{"formula": "Sc₂SnHfO₆", "sg": "R3̄, #148", "case": "at 3 GPa", "xc": "DFT (PBE)", "remark": "doubtful", "electron effective mass [electron masses]": 0.84}
{"formula": "PbSrRu2O6", "sg": "Fm-3m", "case": "at 6 GPa", "xc": "DFT (PBEsol)", "remark": "doubtful: the k-mesh, or the interpolation on it, may be too coarse", "magnetic moment [μB per atom]": 0.3}
{"formula": "RbLiNb2Se6", "sg": "R32", "xc": "revPBE", "remark": "doubtful: it includes the strain energy of another functional's geometry", "formation energy [eV per atom]": -0.7}
{"formula": "ordered Mg₀.₂Zn₀.₈O", "sg": "P3m1, #156", "case": "+2% uniaxial strain along [1-100]", "xc": "PET-OMat-S (machine-learned potential)", "volume [Å³ per atom]": 12}